{"formula": "MgCdCu₂O₄", "sg": "Cmmm, #65", "xc": "PBEsol", "remark": "doubtful: the cell and its end members may not have kept one structure", "ΔH_mix relative to MgCd₃O₄ (Cmmm) and MgCu₃O₄ (Cmmm) [meV/atom]": 26.39}